Calculations on magnesium oxide in No. 216 (using the ZnO cell parameters) with PW91 yield a Hill-averaged shear modulus GH of 43.08 GPa, a Hill Young's modulus EH of 115.0 GPa and an elastic stiffness coefficient c44 of 78.30 GPa. Measurements on unstrained MgO (Fm-3m) find a shear modulus of 130.8 GPa and a Young's modulus of 332 GPa (298 K, Irtran 5).

Calculations on Na5NiF8 in No. 12 with PBE+U yield a volume per atom of 14.6 Å3/atom.

Calculations on BaCu2PI in I4mm with PET-OMat-S+D3(BJ) (machine-learned potential) yield an elastic stiffness coefficient c11 of 93.91 GPa, an elastic stiffness coefficient c12 of 0.33 GPa, an elastic stiffness coefficient c13 of 17.07 GPa, an elastic stiffness coefficient c33 of 60.10 GPa and an elastic stiffness coefficient c44 of -2.46 GPa.

With PBEsol, we obtain for NaHg2 in No. 227 (using the NaAg2 cell parameters) a mean nearest-neighbour (NN) spacing of 2.934 Å and an average nearest-neighbor distance at the 6-coordinate Hg site of 2.775 Å.